Crystal & Space group & System & Functional & Remark & Volume [Å³/atom] \\
\hline
Y2Rh6BC & Fm-3m, No. 225 & - & HSE06 hybrid DFT & - & 14 \\
Ag2PbTe3 & Imm2, No. 44 & - & DFT (PBEsol) & - & 33 \\
CaRh3GaGe & P-6m2, No. 187 & - & DFT (PBEsol) & - & 17 \\
TaAu & P4/nmm, No. 129 & +2.4% axial strain in the [100] direction & DFT (PBEsol) & - & 17 \\
RuCu3Ni2 & P3m1, No. 156 & - & HSE06 hybrid DFT & doubtful & 12 \\
AlBNP & P3m1, No. 156 & - & DFT (PBEsol) & - & 11 \\
BaSnSeO6 & P312, No. 149 & - & DFT (PBEsol) & - & 15 \\
Sr5S4Te & I4/m, No. 87 & - & PET-MAD-S 1.6 (machine-learned potential) & - & 29 \\
Ti2CuAl3 & P3m1, No. 156 & - & MS-PBEl & - & 16 \\
BaScGeF & P4/nmm, No. 129 & biaxial ε_∥ = +1%, (110) plane & WC & - & 25 \\
TaTi2SiC4 & P3m1 & -1.6% uniaxial strain along [0001] & OFR2 & - & 13 \\
Ir2Ni & Immm, No. 71 & - & AM05 & - & 13 \\
Si7Ge9 & P3m1, No. 156 & - & WC & - & 22 \\
RePt3 & I4/mmm, No. 139 & - & MACE-MPA-0 (machine-learned potential) & - & 15 \\
Pt2Se3Te & P3m1, No. 156 & pressure: 1 GPa & r2SCAN+D3(BJ) & - & 21 \\
ScNi4Ag & F-43m, No. 216 & - & DFT (PBEsol) & doubtful & 13 \\
Mg3Zn2S2SeTe2 & Cm, No. 8 & - & PBEsol+D3(BJ) & - & 25 \\
BiSb7 & R3m, No. 160 & - & MACE-MPA-0 (machine-learned potential) & - & 33 \\
BaMgAuGa2 & Imm2, No. 44 & - & DFT (PBEsol) & - & 23 \\
NaO2F2 & C2/m, No. 12 & - & DFT-LDA & - & 11 \\
Zn2Si & Fm-3m & -1% biaxial strain in the (001) plane & DFT (PBEsol) & - & 16 \\
Sn3SiGe4 & Pmm2, No. 25 & pressure: 1.5 GPa & DFT (PBEsol) & - & 26 \\
LiIrTe2 & R-3m & - & HSE06 hybrid DFT & - & 23 \\
Hf2TiPt9 & P-3m1, No. 164 & - & PET-OMAD-S (machine-learned potential) & - & 15 \\